Simulation summary

MACE-MPA-0 (machine-learned potential) gives FeCo6Ga3 (P21/m) (remark: without LO-TO splitting) a top optical phonon of 261 cm-1.

PET-MAD-S 1.6 (machine-learned potential) gives Cd2Zn2Se3Te (P3m1) (remark: without LO-TO splitting) a top optical phonon of 220 cm-1.

EAM (force field) predicts that Ag5Cu3 (Amm2, #38) (remark: without LO-TO splitting) has a top optical phonon of 206 cm-1.

DFT-PBEsol gives Hf3Pd5 (P4/mmm, #123) (remark: without LO-TO splitting) a top optical phonon of 187 cm-1.

PET-OMat-S (machine-learned potential) gives Sc3As4 (I-43d, #220) (remark: without LO-TO splitting) a top optical phonon of 237 cm-1.

SevenNet-0 (machine-learned potential) predicts that PdNi5 (P-62m, #189) (remark: without LO-TO splitting) has a top optical phonon of 279 cm-1.

SevenNet-l3i5 (machine-learned potential) predicts that RbSnTe2 (I4/mcm, #140) (remark: without LO-TO splitting) has a top optical phonon of 118 cm-1.

DFT (r2SCAN) predicts that Pd2CuSn (P4/mmm, #123) (constrained to the Pd2AgSn lattice) (remark: without LO-TO splitting) has a top optical phonon of 165 cm-1.